1. BN in F4̄3m, copper substituting for boron, charge -1, spin 1/2, about Cs symmetry, nucleus: B with 4 N at 1.51 to 1.59 Å, 2.58 Å from the atom with the most spin, mean of 2 alike, the lower in isotropic coupling's size of 2 such: r2SCAN on HSE06 geometries e²qQ/h for ¹¹B -0.59 MHz, spin density integrated over the atom's Voronoi cell 0.001 electrons